Computed values

Within PET-OMat-S (machine-learned potential), Ga3BP4 (P-43m, no. 215) is found to have a VRH shear modulus G of 58.78 GPa, a Young's modulus (Voigt–Reuss–Hill average) of 144.8 GPa, a highest Gamma-point phonon wavenumber of the calculated cell of 569.4 cm^-1, a ΔE_mix vs. F-43m BP and F-43m GaP of 136.6 meV atom⁻¹, a polycrystalline Poisson's ratio ν (Hill average) of 0.232 and a Vickers hardness (empirical model) of 8.876 GPa.
Within PET-OMAD-S (machine-learned potential), Al2PAs (I-42d) is found to have a VRH shear modulus G of 38.89 GPa, a Young's modulus (Voigt–Reuss–Hill average) of 99.63 GPa, a stiffness matrix element C11 of 109.8 GPa, a stiffness matrix element C12 of 58.16 GPa, a stiffness matrix element C13 of 58.94 GPa and a stiffness matrix element C33 of 111.0 GPa.
SnSi7 (tin silicide) (P-43m, no. 215) was studied in PET-OMAD-S (machine-learned potential), where its VRH shear modulus G equals 41.33 GPa, its Young's modulus (Voigt–Reuss–Hill average) equals 105.7 GPa, its highest Gamma-point phonon wavenumber of the calculated cell equals 476.2 cm^-1, its mixing energy relative to Sn and Si in the Fd-3m structure equals 69.53 meV atom⁻¹, its polycrystalline Poisson's ratio ν (Hill average) equals 0.279 and its Vickers hardness (empirical model) equals 6.240 GPa.
Ga4As3N (P-43m) was studied in PET-OMAD-S (machine-learned potential), where its VRH shear modulus G equals 45.58 GPa, its Young's modulus (Voigt–Reuss–Hill average) equals 115.4 GPa, its highest Gamma-point phonon wavenumber of the calculated cell equals 437.4 cm^-1, its ΔE_mix vs. F-43m GaAs and F-43m GaN equals 176.3 meV atom⁻¹, its polycrystalline Poisson's ratio ν (Hill average) equals 0.265 and its Vickers hardness (empirical model) equals 6.883 GPa.